Computed values

CCC* dissociation into C2* and C* on Mo(111) | rev-vdW-DF2 (remark: not checked against measurements) | energy change of the surface reaction, each species adsorbed on its own: -1.10 eV